We ran r²SCAN on a BaLaZn₂Ge₂(101̄0) slab in P3̄m1, #164 (ZnGe termination above BaLa) and found that its outer atoms move out from slab middle (Zn) is 0.22 Å and its outer atoms move out from slab middle (Ge) is -0.15 Å.
We ran r2SCAN+rVV10 on a Sr₅As₄(001) slab in Cmce, #64 (2 Sr termination above As) and found that its outer atoms move out from slab middle (Sr) is -0.22 Å.
We ran r²SCAN on a La₂Ni₂In(010) slab in Pbam, #55 (La termination above Ni) and found that its outer atoms move out from slab middle (La) is -0.11 Å.
We ran r²SCAN on the (001) surface of Ir2S3 in Pbcn (ending in half a plane of S over S and Ir) and found that its outer atoms move out from slab middle (S) is -0.16 Å.
We ran r²SCAN on the (111) surface of pyrite-type SnO2 in Pa-3 (ending in 3 O over Sn4O2) and found that its outer atoms move out from slab middle (O) is 0.06 Å.
We ran r²SCAN on the (101) surface of tetragonal CrB in I41/amd (ending in Cr over B and Cr) and found that its outer atoms move out from slab middle (Cr) is -0.06 Å.
We ran r²SCAN on an Y₂IrAgC(110) slab in P4/mmm, #123 (half a layer of Y termination above IrAgC) and found that its outer atoms move out from slab middle (Y) is -0.12 Å.
We ran r²SCAN on a chalcopyrite ZnSiAs₂(001) slab in I4̄2d, #122 (half a layer of As termination above ZnSi) and found that its outer atoms move out from slab middle (As) is 0.12 Å.